[r2SCAN+rVV10, for the best-conducting or the mean polarisation] indium tin antimonide InSn5Sb6 (space group P3m1, trigonal) (remark: above a zero of ε1 at 0.59 eV that is too damped to count): lowest plasmon energy ħω_p (highest-conductivity or averaged polarization) = 14.39 eV